crystal & case & functional & remark & result \\
\hline
neodymium-doped ZrO2, monoclinic P21/c polymorph, 6.25% cation-site substitution, 1.56% of O sites vacant as compensation & epitaxially strained to the (001) plane of the polar phase at 0% biaxial strain, in its own lowest-energy orientation, single Zr30Nd2O63 SQS & HSE06 on r²SCAN+rVV10 geometries & not checked against measurements; 4f levels left out & calculated band gap (counting any defect levels) 5.00 eV \\
AlN (wurtzite), Ga content 4.17% and Y content 4.17% of cation sites & σ = 0, single SQS configuration, Al44Ga2Y2N48 & HSE06 on r²SCAN+rVV10 geometries & this method missed its lab check & calculated band gap (counting any defect levels) 5.25 eV \\
Sr,Ta-codoped polar orthorhombic ZrO2 (Pca2₁) with 3.12% Sr and 6.25% Ta on the cation sites & σ = 0, single SQS configuration, Zr29Ta2SrO64 & HSE06 on r²SCAN+rVV10 geometries & not checked against measurements & calculated band gap (counting any defect levels) 5.22 eV \\
wurtzite-structure ZnO with 25% of its cation sites occupied by Ca & (0001) film, biaxial strain ε = -3%, one quasi-random cation arrangement in a Zn36Ca12O48 cell & HSE06 on r²SCAN+rVV10 geometries & this method missed its lab check & calculated band gap (counting any defect levels) 3.16 eV \\
ZB ZnO containing 16.7% calcium (cation basis) & σ = 0, single SQS configuration, Zn40Ca8O48 & HSE06 on r²SCAN+rVV10 geometries & this method missed its lab check & calculated band gap (counting any defect levels) 2.88 eV \\
bilayer of α-In2Se3-type Ga2Te3 (fourfold side down) on α-In2Se3-type Ga2Te3 (fourfold side up) in AcBbA BaAcB stacking & site order: bottom to top, uppercase = anion & HSE06 on r²SCAN+rVV10 geometries & not checked against measurements; a layer's own planes slip at some shifts, so it may keep its form only by symmetry & calculated band gap 0.70 eV \\
Al0.67Sc0.33N in the zinc blende structure with hafnium occupying 2.08% of the cation sites and carbon 2.08% of the anion sites & σ = 0, single SQS configuration, Al31Sc16HfCN47 & DFT (LDA) & the same calculation in HSE06 missed its lab check & calculated band gap (counting any defect levels) 2.09 eV \\
MgBr2 (top)/GaSe (bottom) bilayer with antiparallel orientation and AbbA BaC stacking & stacking sequence read from the bottom up, capital letters denote anions, lattice-matched by strain & optB86b-vdW & not checked against measurements & calculated band gap 1.84 eV \\
perovskite KTaO3 & (111) film at -2% biaxial strain, space group R-3m & DFT-PBEsol & not checked against measurements & calculated band gap 2.11 eV \\
tetragonal (P42/nmc) HfO2 with La on 12.5% of the cation sites and compensating vacancies on 3.12% of the O sites, with the dopants filling adjacent cation planes in turn, normal to the polar phase's b axis & stress-free, Hf28La4O62 cell & r²SCAN+rVV10 & not checked against measurements; the tetragonal cell is distorted, and is tetragonal only on average & calculated band gap (counting any defect levels) 4.32 eV \\
ZrS2/CuBiP2S6 heterostructure (monolayer on polar monolayer) & √3×√3/1×1 supercell, twist angle 30°, polar layer strained to match, its polarization pointing away from ZrS2, which is on its Cu-free side & optB86b-vdW & not checked against measurements & calculated band gap 0.98 eV \\
wurtzite Zn0.67Mg0.33O doped with Sn (4.17% of cation sites), charge-compensated by cation vacancies (4.17% of cation sites) & no applied stress, one quasirandom Zn28Mg16Sn2O48 supercell, lowest-energy route found for polarity inversion of 48 f.u., path unconstrained & HSE06 on r²SCAN+rVV10 geometries & - & calculated band gap (at the transition state) 3.27 eV \\
Zn-doped antipolar orthorhombic Pbca ZrO2 with 3.12% Zn on the cation sites and 1.56% charge-compensating O vacancies on the O sites & epitaxially strained to the (001) plane of the polar phase at +2% biaxial strain, in its own lowest-energy orientation, single Zr31ZnO63 SQS & r²SCAN+rVV10 & not checked against measurements & calculated band gap (counting any defect levels) 3.96 eV \\
polar Pca2₁ phase of Hf0.25Zr0.75O2 with 12.5 cat.% Ga and compensating vacancies on 3.12% of O sites & no applied stress, one quasirandom Zr21Hf7Ga4O62 supercell, lowest-energy route found for polarity inversion of 32 f.u., path unconstrained & HSE06 on r²SCAN+rVV10 geometries & the polar phase is strongly distorted & calculated band gap (at the transition state) 5.14 eV \\
antipolar o-HfO2 (Pbca) with Sn substituted at 6.25% of the cation sites & epitaxially strained to the (111) plane of the polar phase at +2% biaxial strain, in its own lowest-energy orientation, single Hf30Sn2O64 SQS & DFT (LDA) & not checked against measurements & calculated band gap (counting any defect levels) 3.68 eV \\
Pbcn-Hf0.5Zr0.5O2 containing 6.25 at.% Al (cation basis) and 3.12 at.% F (anion basis) & σ = 0, single SQS configuration, Hf15Zr15Al2O62F2 & HSE06 on r²SCAN+rVV10 geometries & not checked against measurements & calculated band gap (counting any defect levels) 6.16 eV \\
Ge,Ce-codoped polar orthorhombic ZrO2 (Pca2₁) with 3.12% Ge and 3.12% Ce on the cation sites & σ = 0, single SQS configuration, Zr30GeCeO64 & hybrid DFT (HSE06) & not checked against measurements & calculated band gap (counting any defect levels) 4.13 eV \\
polar Pca2₁ phase of ZrO2 with 6.25 cat.% In and compensating vacancies on 1.56% of O sites & epitaxially strained to the (111) plane of the polar phase at +2% biaxial strain, in its own lowest-energy orientation, single Zr30In2O63 SQS & DFT-PBEsol & not checked against measurements & calculated band gap (counting any defect levels) 3.45 eV \\
GaN (wurtzite), Be content 16.7% and Ge content 16.7% of cation sites & σ = 0, single SQS configuration, Ga32Be8Ge8N48 & HSE06 on r²SCAN+rVV10 geometries & this method missed its lab check & calculated band gap (counting any defect levels) 3.04 eV \\
polar orthorhombic (Pca21) Hf0.75Zr0.25O2 with Si on 3.12% of the cation sites & stress-free, one quasi-random Hf23Zr8SiO64 cell, lowest unconstrained path found for polarization reversal in 32 formula units & HSE06 on r²SCAN+rVV10 geometries & - & calculated band gap (at the transition state) 5.92 eV \\
potassium-doped Hf0.5Zr0.5O2, monoclinic P21/c polymorph, 6.25% cation-site substitution, 4.69% of O sites vacant as compensation & σ = 0, single SQS configuration, Hf15Zr15K2O61 & DFT (LDA) & not checked against measurements & calculated band gap (counting any defect levels) 3.56 eV \\
wurtzite Al0.75Sc0.25N in which Hf replaces 4.17% of the cations and C replaces 4.17% of the anions & σ = 0, single SQS configuration, Al34Sc12Hf2C2N46 & HSE06 on r²SCAN+rVV10 geometries & this method missed its lab check & calculated band gap (counting any defect levels) 3.87 eV \\
wurtzite ZnO with Na on 4.17% of the cation sites and Ga on 4.17% of the cation sites & stress-free, one quasi-random Zn44Na2Ga2O48 cell, uniform polarization reversal through the layered hexagonal structure & HSE06 on r²SCAN+rVV10 geometries & - & calculated band gap (at the transition state) 2.59 eV \\
tetragonal (P42/nmc) ZrO2 with La on 9.38% of the cation sites and V on 9.38% of the cation sites & stress-free, one quasi-random Zr26La3V3O64 cell & r²SCAN+rVV10 & not checked against measurements; the tetragonal cell is distorted, and is tetragonal only on average & calculated band gap (counting any defect levels) 2.57 eV \\
perovskite-phase LaLuO3 & Pnma phase, (111) film biaxially strained by 0% & HSE06 on r²SCAN+rVV10 geometries & not checked against measurements; 4f levels left out & calculated band gap 6.59 eV \\
P21/c monoclinic phase of ZrO2 with Y dopants on 3.12% of cation sites and V co-dopants on 3.12% & σ = 0, single SQS configuration, Zr30YVO64 & HSE06 on r²SCAN+rVV10 geometries & not checked against measurements & calculated band gap (counting any defect levels) 3.15 eV \\
Y,Mo-codoped polar orthorhombic Hf0.5Zr0.5O2 (Pca2₁) with 12.5% Y and 6.25% Mo on the cation sites & σ = 0, single SQS configuration, Hf13Zr13Y4Mo2O64 & HSE06 on r²SCAN+rVV10 geometries & not checked against measurements & calculated band gap (counting any defect levels) 3.09 eV \\
polar Pca2₁ phase of ZrO2 with 6.25 cat.% La and compensating vacancies on 1.56% of O sites & epitaxially strained to the (001) plane of the polar phase at +2% biaxial strain, in its own lowest-energy orientation, single Zr30La2O63 SQS & HSE06 on r²SCAN+rVV10 geometries & not checked against measurements & calculated band gap (counting any defect levels) 4.94 eV \\
polar Pca2₁ phase of HfO2 with 6.25 cat.% Gd and compensating vacancies on 1.56% of O sites & (001) film, in-plane biaxial strain -3%, a single quasi-random Hf30Gd2O63 configuration, best (lowest) unconstrained path found for reversing P in 32 f.u. & HSE06 on r²SCAN+rVV10 geometries & 4f levels left out & calculated band gap (at the transition state) 4.96 eV \\
Ca-Zr co-doped h-BN-like GaN (8.33% Ca, 8.33% Zr of cation sites), constrained to be planar & film constrained in plane to the (0001) net of the wurtzite phase, equibiaxial strain -2%, alloy modeled by one Ga40Ca4Zr4N48 SQS & HSE06 on r²SCAN+rVV10 geometries & this method missed its lab check & calculated band gap (counting any defect levels) 2.73 eV \\
a (111) superlattice of perovskite BaTiO3 and BaZrO3 & 2 and 2 cation planes in turn, stress-free, space group Cm & HSE06 on r²SCAN+rVV10 geometries & not checked against measurements & calculated band gap 3.84 eV \\
polar Pca2₁ phase of Hf0.5Zr0.5O2 with 3.12 cat.% Ba and compensating vacancies on 1.56% of O sites & epitaxially strained to the (001) plane of the polar phase at 0% biaxial strain, in its own lowest-energy orientation, single Zr16Hf15BaO63 SQS & HSE06 on r²SCAN+rVV10 geometries & not checked against measurements & calculated band gap (counting any defect levels) 5.41 eV \\